First-principles data

Task: estimate the HSE06-D3(BJ)//r²SCAN+rVV10 result for the reaction Al* + F* + HCl(g) → AlCl* + HF(g) at the added Al atom (originally bonded to 5 F) on α-AlF3(01-12) plus one AlF3 unit (surface unit cell of 1.92 nm²) (remark: not checked against measurements).
Answer: ligand uptake energy (negative = exothermic) 0.22 eV

Q: What does rev-vdW-DF2//r²SCAN+rVV10 give for the reaction Hf(acnac)* + F* + Hacnac(g) → Hf(acnac)2* + HF(g) (acnac = 4-iminopent-2-en-2-olate) at a top Hf atom (originally bonded to 6 F) on (100) HfF4 (surface unit cell of 1.52 nm²) (remark: not checked against measurements; a state may be metastable)?
A: The ligand uptake energy (negative = exothermic) is 0.63 eV.

Task: estimate the r²SCAN+rVV10 result for the reaction Zn* + NH3(g) → Zn(NH3)* at a top Zn atom (originally bonded to 4 F and 1 O) on fluorinated ZnO(10-10) in the wurtzite structure, 11.9×10¹⁴ F/cm² (surface unit cell of 1.34 nm²) (remark: not checked against measurements; the surface is metastable, as it has a lower form).
Answer: ligand uptake energy (negative = exothermic) -1.15 eV

Task: estimate the HSE06-D3(BJ)//r²SCAN+rVV10 result for the reaction InCl2* + F* + HCl(g) → InCl3* + HF(g) at a top In atom (originally bonded to 3 O and 3 F) on fluorinated bixbyite In2O3(111), with 3.4 F per nm² (1.78 nm² cell) (remark: not checked against measurements; a state may be metastable).
Answer: ligand uptake energy (negative = exothermic) -0.49 eV

Task: estimate the r²SCAN+rVV10 result for the reaction InCl2* + F* + HCl(g) → InCl3* + HF(g) at a top In atom (originally bonded to 6 F) on (01-12) InF3 (surface unit cell of 1.17 nm²) (remark: not checked against measurements; a state may be metastable).
Answer: ligand uptake energy (negative = exothermic) 0.10 eV

Task: estimate the RPBE//r²SCAN+rVV10 result for the reaction Hf* + H(Me2amd)(g) → Hf(Me2amd)* + H* (on O) (Me2amd = N,N'-dimethylacetamidinate) at a top Hf atom (originally bonded to 6 O) on clean (-111)-oriented slab of monoclinic HfO2 (surface unit cell of 1.31 nm²) (remark: not checked against measurements).
Answer: ligand uptake energy (negative = exothermic) -0.49 eV

Task: estimate the HSE06-D3(BJ)//r²SCAN+rVV10 result for the reaction Ga* + F* + SiCl4(g) → GaCl* + SiFCl3(g) at a top Ga atom (originally bonded to 3 F and 2 O) on fluorinated β-Ga2O3(010), with 11.6 F per nm² (1.37 nm² cell) (remark: not checked against measurements; the surface is metastable, as it has a lower form).
Answer: ligand uptake energy (negative = exothermic) -0.97 eV

Q: What does HSE06-D3(BJ)//r²SCAN+rVV10 give for the reaction Ni* + Cl* + H(Me2amd)(g) → Ni(Me2amd)* + HCl(g) (Me2amd = N,N'-dimethylacetamidinate) at a top Ni atom (originally bonded to 5 Cl) on NiCl2(10-14) (1.44 nm² cell) (remark: not checked against measurements)?
A: The ligand uptake energy (negative = exothermic) is 0.15 eV.

Task: estimate the RPBE//r²SCAN+rVV10 result for the reaction Zr(OCH3)* + F* + CH3OH(g) → Zr(OCH3)2* + HF(g) at a top Zr atom (originally bonded to 6 F) on β-phase ZrF4(-111) (surface unit cell of 1.80 nm²) (remark: not checked against measurements).
Answer: ligand uptake energy (negative = exothermic) 0.75 eV

Q: What does rev-vdW-DF2//r²SCAN+rVV10 give for the reaction HfCl* + F* + SiCl4(g) → HfCl2* + SiFCl3(g) at a top Hf atom (originally bonded to 6 F) on (100) HfF4 (surface unit cell of 1.52 nm²) (remark: not checked against measurements; a state may be metastable)?
A: The ligand uptake energy (negative = exothermic) is -0.08 eV.

Q: What does ωB97M-V//r²SCAN+rVV10 give for the reaction La(HCOO)* + F* + HCOOH(g) → La(HCOO)2* + HF(g) at a top La atom (originally bonded to 9 F) on (0001) LaF3 (surface unit cell of 1.33 nm²) (remark: not checked against measurements)?
A: The ligand uptake energy (negative = exothermic) is -0.24 eV.

Q: What does HSE06-D3(BJ)//r²SCAN+rVV10 give for the reaction Co* + THF(g) → Co(THF)* at a top Co atom (originally bonded to 5 Cl) on (10-14) CoCl2 (surface unit cell of 1.49 nm²) (remark: not checked against measurements)?
A: The ligand uptake energy (negative = exothermic) is -0.93 eV.

Task: estimate the r²SCAN+rVV10 result for the reaction Ti(acac)3* + F* + Sn(acac)2(g) → Ti(acac)4* + SnF(acac)(g) at a top Ti atom (originally bonded to 4 O and 2 F) on fluorinated anatase TiO2(101), with 10.3 F per nm² (surface unit cell of 1.16 nm²) (remark: not checked against measurements; a state may be metastable; crowded by its periodic images).
Answer: ligand uptake energy (negative = exothermic) 0.58 eV

Task: estimate the r²SCAN+rVV10 result for the reaction Al* + F* + Hdmae(g) → Al(dmae)* + HF(g) (dmae = 2-dimethylaminoethoxide) at a top Al atom (originally bonded to 3 O and 3 F) on fluorinated α-Al2O3 (0001) surface with an F coverage of 15.3 nm⁻² (surface unit cell of 1.37 nm²) (remark: not checked against measurements).
Answer: ligand uptake energy (negative = exothermic) 0.09 eV

Q: What does RPBE//r²SCAN+rVV10 give for the reaction Mg* + NH3(g) → Mg(NH3)* at a top Mg atom (originally bonded to 5 Cl) on (10-14) MgCl2 (surface unit cell of 1.56 nm²) (remark: not checked against measurements)?
A: The ligand uptake energy (negative = exothermic) is -0.73 eV.

Q: What does r²SCAN+rVV10 give for the reaction Sn(acac)* + F* + Hacac(g) → Sn(acac)2* + HF(g) at a top Sn atom (originally bonded to 5 O and 1 F) on fluorinated (110)-oriented rutile SnO2 with a surface fluorine concentration of 9.3 atoms nm⁻² (surface unit cell of 1.29 nm²) (remark: not checked against measurements; a state may be metastable; sensitive to the slab's thickness)?
A: The ligand uptake energy (negative = exothermic) is 0.98 eV.

Q: What does HSE06-D3(BJ)//r²SCAN+rVV10 give for the reaction Ga(CH3)* + F* + CH4(g) → Ga(CH3)2* + HF(g) at the added Ga atom (originally bonded to 6 F) on GaF3(01-12) with one added GaF3 unit (surface unit cell of 2.01 nm²) (remark: not checked against measurements; a state may be metastable)?
A: The ligand uptake energy (negative = exothermic) is 0.99 eV.

Task: estimate the rev-vdW-DF2//r²SCAN+rVV10 result for the reaction Y(NMe2)2* + F* + HNMe2(g) → Y(NMe2)3* + HF(g) at a top Y atom (originally bonded to 8 F) on (010) YF3 (surface unit cell of 1.66 nm²) (remark: not checked against measurements; a state may be metastable).
Answer: ligand uptake energy (negative = exothermic) 3.29 eV

Task: estimate the ωB97M-V//r²SCAN+rVV10 result for the reaction Si* + F* + HNMe2(g) → Si(NMe2)* + HF(g) at a top Si atom (originally bonded to 3 O and 1 F) on α-cristobalite SiO2(101) with 4.9 F per nm² (1.63 nm² cell) (remark: not checked against measurements).
Answer: ligand uptake energy (negative = exothermic) 0.59 eV

Q: What does HSE06-D3(BJ)//r²SCAN+rVV10 give for the reaction Si* + F* + H2(g) → SiH* + HF(g) at a top Si atom (originally bonded to 3 N and 1 F) on β-Si3N4(0001) with F and NH coverages of 6.0 and 6.0 nm⁻², respectively (surface unit cell of 1.50 nm²) (remark: not checked against measurements)?
A: The ligand uptake energy (negative = exothermic) is 1.37 eV.

Q: What does r²SCAN+rVV10 give for the reaction Zr* + Hacnac(g) → Zr(acnac)* + H* (on O) (acnac = 4-iminopent-2-en-2-olate) at a top Zr atom (originally bonded to 6 O) on clean (-111)-oriented slab of monoclinic ZrO2 (surface unit cell of 1.33 nm²) (remark: not checked against measurements)?
A: The ligand uptake energy (negative = exothermic) is -2.37 eV.

Q: What does HSE06-D3(BJ)//r²SCAN+rVV10 give for the reaction AlBr* + F* + SiBr4(g) → AlBr2* + SiFBr3(g) at a top Al atom (originally bonded to 4 F and 2 O) on amorphous AlOF (in a rebuilt form of the surface, 1.39 nm² cell) (remark: not checked against measurements; a state may be metastable; one site of one small amorphous model)?
A: The ligand uptake energy (negative = exothermic) is -0.11 eV.

Task: estimate the rev-vdW-DF2//r²SCAN+rVV10 result for the reaction HfCl3* + F* + SiCl4(g) → HfCl4* + SiFCl3(g) at a top Hf atom (originally bonded to already come out onto the surface, 6.3 Å from its site, and has 6 F) on fluorinated (-111) surface of monoclinic HfO2 with 18.3 F atoms per nm² (on a reconstructed surface, cell area 1.31 nm²) (remark: not checked against measurements; a state may be metastable; includes a rearrangement of the surface; the surface has many rebuilt forms, and lower ones may exist; the surface is metastable, as it has a lower form).
Answer: ligand uptake energy (negative = exothermic) 0.10 eV